According to DFT (LDA), ordered BaSe₀.₂₅Te₀.₇₅ (#65) (biaxially strained by +1.6% in the (001) plane, cell otherwise fixed) has a calculated minimum direct band gap of 1.539 eV.

According to PET-OMat-S (machine-learned potential), AgPt₇ (#225) has a vL (polycrystal) of 3.914 km s⁻¹, a transverse sound velocity vt of the polycrystalline aggregate of 1.690 km s⁻¹ and a θD from the mean sound velocity of 226.8 K.

According to DFT-PBEsol, MgRbH₂F (#123) has a frequency of the lowest Γ-point optical mode (negative values denote imaginary frequencies) of 159.4 cm⁻¹, a direction-averaged optical dielectric constant of 3.120, a directionally averaged long-wavelength refractive index of 1.766 and a signed birefringence (nε − nω) of -0.098.

At the DD-r2SCANH level, Ta₂CaO₆ (#12) shows a calculated minimum direct band gap of 7.100 eV.

According to DFT (LDA), BiPb₂Sr (#123) (remark: doubtful) has a DOS within ~0.2 eV of EF of 0.559 states/eV per atom.

According to HSE06+D3(BJ), ordered HgBr₀.₅I₀.₅ (#101) (remark: without LO-TO splitting) has a highest-frequency Γ mode without LO–TO splitting of 151 cm⁻¹.

According to DD-RSH-CAM, SrO₂ (#71) (lattice parameters set to CaO₂ values) has a calculated bandgap of 6.64 eV.

According to BLYP, ZrSrAs₂O₈ (#12) has a calculated minimum direct band gap of 3.119 eV.

According to DFT (r2SCAN), YLaO₄ (#1) (under biaxial strain of +1.5% in the (010) plane) has a unit-cell parameter a of 5.651 angstrom, a unit-cell parameter b of 5.530 angstrom, a c lattice constant of 5.915 angstrom, a crystallographic density Dx of 5.595 g/cm^3, a mean NN distance of 2.007 angstrom and a minimum distance from Y to its nearest neighbors of 2.210 angstrom.

At the DFT (r2SCAN) level, scheelite-type VLuO₄ shows a crystallographic density Dx of 7.094 g/cm^3, a mean NN distance of 1.820 angstrom, a unit-cell parameter a of 4.970 angstrom, a c lattice constant of 10.99 angstrom and an average distance from the Lu site to its 8 nearest neighbors of 2.319 angstrom. Measurements on VLuO4 (zircon-type, I41/amd) find a density of 6.266 g/cm³ (single crystal, 296 K, X-ray density, single-crystal X-ray diffraction).

At the hybrid DFT (HSE06) level, AlZnBa₂ (#123) shows a calculated bandgap of 0.00 eV.

At the DFT (LDA) level, chalcopyrite MgSiAs2 (I-42d) shows an E_f of -0.29 eV per atom.